| compound | theory | result |
|---|---|---|
| lone fluorine adatom on monolayer MoSe<sub>2</sub> | r2SCAN+rVV10 | closest Se separation at the energetically most favourable adsorption site 1.98 Å; adsorption height at the most stable site, measured from the clean surface's topmost atom 1.73 Å; Bader charge at the preferred adsorption site -0.59 e; absolute Hirshfeld spin moment of the adatom at its most stable site 0.26 Bohr magnetons |
| Cu/ML-WSe<sub>2</sub> (single adatom) at 3% biaxial tension | r2SCAN+rVV10 | closest Se separation at the diffusion saddle point (lowest-barrier hop) 2.38 Å; Δz from the clean surface's topmost atom, at the saddle point of the hop with the lowest activation energy 1.66 Å; q<sub>Bader</sub>(TS), lowest-barrier hop 0.21 e; magnitude of the Hirshfeld atomic spin population N↑ − N↓ of the adatom at the easiest hop's saddle point 0.43 Bohr magnetons |